| formula | space group | case | functional | result |
|---|---|---|---|---|
| Nd2BC | C2/m | neutral B-site vacancy (V_B), boron chemical potential at its upper limit | r2SCAN+rVV10 | defect formation energy (no ionic relaxation) 3.15 eV |
| YZnGe | P63/mmc | neutral Zn vacancy, Zn-rich | r2SCAN meta-GGA | defect formation energy (no ionic relaxation) 1.22 eV |
| BaAu3Ge | P4/nmm | neutral Ba-site vacancy (V_Ba), barium chemical potential at its upper limit | r2SCAN meta-GGA | defect formation energy (no ionic relaxation) 3.56 eV |
| trigonal V6C5 | - | neutral C-site vacancy (v_C), site 3a at 0.44 0.56 1/3, C-rich | r2SCAN meta-GGA | defect formation energy (no ionic relaxation) 1.70 eV; change in total magnetic moment 0.0 Bohr magnetons |
| Ca2RuO4 (dicalcium ruthenate) | Pbca | neutral Ru-site vacancy (V_Ru), ruthenium chemical potential at its upper limit | r2SCAN meta-GGA | defect formation energy (no ionic relaxation) 6.49 eV |
| TiNiAs | Pnma | neutral Ti-site vacancy (V_Ti), titanium chemical potential at its upper limit | r2SCAN meta-GGA | defect formation energy (no ionic relaxation) 1.74 eV; change in total magnetic moment 0.0 Bohr magnetons |
| MgPd5P | P4/mmm | neutral Mg-site vacancy (V_Mg), magnesium chemical potential at its upper limit | r2SCAN meta-GGA | defect formation energy (no ionic relaxation) 3.66 eV; change in total magnetic moment 0.0 Bohr magnetons |
| CaCu2O4 | I41/a | neutral O-site vacancy (V_O), oxygen chemical potential at its upper limit | r2SCAN meta-GGA | defect formation energy (no ionic relaxation) 2.72 eV |